First-principles data

InGaZnO4 (amorphous), O atom (bonded to 3 In; to 2 In and 1 Zn without the defect; 2.03 Å from the defect) at an O vacancy (charge +2; the missing O was bonded to 3 In; nearest metals In at 2.1 Å, In at 2.2 Å, In at 2.2 Å, Zn at 3.0 Å and In at 3.2 Å)
functional: LAK on r²SCAN geometries
remark: such values missed their lab check; a learned potential made the glass
NQCC C_Q for ¹⁷O: 5.60 MHz